With DFT-PBE, we obtain for the zirconium molybdenum nitride ZrMoN₂ [P-6m2] (+1% biaxial strain parallel to (0001)) a density of states within about 0.2 eV of the Fermi energy of 0.453 states/eV per atom, a ⟨vF⟩ of 4.426 10⁵ m/s, an energy relative to the unstrained structure of 4.239 meV/atom and a mean in-plane stress (negative in compression) of 4.712 GPa.

With r2SCAN+D3(BJ), we obtain for ordered InTe₀.₅Se₀.₅ [R3m] a conduction-band effective mass of 0.08 m0.

With PBE+U, we obtain for Cs2MnAs2O7 [Cc] a computed gap between occupied and unoccupied bands at the sampled k-points (may overestimate the band gap, reported as 0 below 0.1 eV) of 2.32 eV.

With DFT-PBE, we obtain for the titanium vanadium oxide Ti₃VO₈ [Cmmm] (+2.4% biaxial strain parallel to (001)) a total magnetic moment per atom of 0.1 μ_B/atom.